First-principles data

r2SCAN+rVV10 run on cubic barium strontium gold arsenide BaSrAuAs (F-43m, no. 216) finished: energy of formation = -1.12 eV/atom
PET-OMat-S (machine-learned potential) run on trigonal intermetallic MgYNi2Bi2 (P-3m1, no. 164) finished: bulk modulus = 75 GPa
DFT-PBEsol run on tetragonal titanium aluminum silicide Ti2AlSi (P4/mmm, no. 123) finished: elastic Debye temperature = 597.2 K
r2SCAN+D3(BJ) run on rhombohedral Ta2CSe2 (R-3m, no. 166) (remark: without LO-TO splitting) finished: top optical phonon = 583 cm-1
HISS+SOC run on rhombohedral calcium platinum antimonide Ca2Pt3Sb (R-3m, no. 166) finished: density of states within about 0.2 eV of the Fermi level = 0.380 states/eV per atom
PET-OMat-S (machine-learned potential) run on W2MoNi (P4/mmm) (remark: without LO-TO splitting) finished: top optical phonon = 243 cm-1
DFT-r2SCAN run on MgZr2O5 (Cmcm) finished: energy of formation = -3.50 eV/atom
DFT-PBEsol run on orthorhombic Na2Fr2TeSe (Imma, no. 74) finished: calculated band gap = 1.61 eV
GAM run on In3Al2P2Bi3 (R3m), on the lattice of In3Al2P2Sb3 finished: density of states within about 0.2 eV of the Fermi level = 0.129 states/eV per atom
DFT-r2SCAN run on tetragonal ordered Ga0.6Al0.4As (I-4m2, no. 119) finished: volume = 22.8 Å³/atom
GW (G0W0@HSE06) run on orthorhombic barium silver tin sulfide BaAg2SnS4 (I222, no. 23) finished: calculated smallest direct gap = 2.511 eV
PBEsol+D3(BJ) run on rhombohedral Ca2BN2Br (R-3m, no. 166) finished: calculated smallest direct gap = 3.220 eV